Computed values

* H2 adsorbed on the (10-15) surface of ruthenium precovered with 3.0 tmm per nm², 1.35 nm² cell, tmm: trimethylenemethane: rev-vdW-DF2 (remark: this method missed its lab check on clean surfaces; the search may have missed a lower arrangement of the layer) adsorption energy E_ads (negative = bound) -0.33 eV
* Pt(CH2CHCH2)2 adsorbed on silicon-terminated PtSi(011) (lattice axes b < a < c) with a precoverage of 15.8 Si per nm², cell cross-section 1.58 nm^2: optB88-vdW//rev-vdW-DF2 (remark: the same calculation in rev-vdW-DF2 missed its lab check on clean surfaces; the surface itself rearranges; the search may have missed a lower arrangement of the layer) adsorption energy E_ads (negative = bound) -3.15 eV
* C2H2 adsorbed on Si-terminated Mo3Si(110) precovered with 17.7 Si per nm², 1.35 nm² cell: RPBE//rev-vdW-DF2 (remark: the same calculation in rev-vdW-DF2 missed its lab check on clean surfaces; the search may have missed a lower arrangement of the layer) adsorption energy E_ads (negative = bound) -1.89 eV, change in E_ads with respect to the pristine surface (positive = less strongly bound) -0.24 eV
* ZrCl4 on the α-Al2O3(1-102) facet, hydroxylated with 4.1 terminal and 4.1 bridging OH per nm², undissociated, 0.82 molecules/nm²: r²SCAN+rVV10 (remark: not checked against measurements; a bond of the surface opens) adsorption energy (negative if bound) -3.43 eV
* MoOCl4 on CO/Mo(321) at a precoverage of 7.2 CO/nm², cell cross-section 1.11 nm^2: optB88-vdW//rev-vdW-DF2 (remark: the same calculation in rev-vdW-DF2 missed its lab check on clean surfaces; the layer rearranges into a higher form than its reference, and a lower one may exist; it may split as it lands) adsorption energy E_ads (negative = bound) -4.64 eV, change in E_ads with respect to the pristine surface (positive = less strongly bound) 2.15 eV
* H2O on CH2CHCH2/Ir(211) at a precoverage of 1.8 CH2CHCH2/nm², cell cross-section 1.09 nm^2: RPBE//rev-vdW-DF2 (remark: the same calculation in rev-vdW-DF2 missed its lab check on clean surfaces) adsorption energy E_ads (negative = bound) -0.05 eV, change in E_ads with respect to the pristine surface (positive = less strongly bound) 0.24 eV
* SiH2Cl2 adsorbed on Si(100)-(2×1), with one Br on each dimer atom, coverage 0.85 per nm², intact: HSE06-D3//r²SCAN+rVV10 (remark: not checked against measurements) adsorption energy (negative if bound) -0.35 eV
* B2H6 on GaN(0001) terminated by a 3:1 mix of NH2 and NH3 on the top Ga atoms, undissociated, 0.95 molecules/nm²: ωB97M-V//r²SCAN+rVV10 (remark: not checked against measurements; the slab has an unscreened polarization field) adsorption energy (negative if bound) -0.28 eV
* Rh(acac)(CO)2 adsorbed on Rh(211) precovered with 7.3 CO per nm², 1.78 nm² cell, acac: acetylacetonate: rev-vdW-DF2 (remark: this method missed its lab check on clean surfaces) adsorption energy E_ads (negative = bound) -2.35 eV